non-crystalline InGaZnO4 formed by cooling at 270 kelvin per picosecond, Zn atom (bonded to 4 O; 2.55 Å from the defect) at interstitial H (charge +1; as a hydroxyl; nearest metals Ga at 2.4 Å, Zn at 2.6 Å, Ga at 2.6 Å, In at 2.7 Å and In at 2.7 Å) | r²SCAN (remark: not checked against measurements; a learned potential made the glass; without the cell's charged background, about 0.2 eV higher per unit of positive charge; with the core hole its sign may differ) | initial-state Zn 1s binding energy relative to the average for zinc in the defect-free film: 0.38 eV | initial-state chemical shift of the Zn 1s XPS binding energy from the same atom's defect-free value: 0.32 eV
diamond cubic Si (space group Fd-3m), interstitial O, charge 0, C2 symmetry, local vibrational mode: the 2nd highest of 2, mostly of atoms other than the defect's O | HSE06 at r2SCAN's lattice | ω_harm (64-site cell, 1 k-point): 634 cm^-1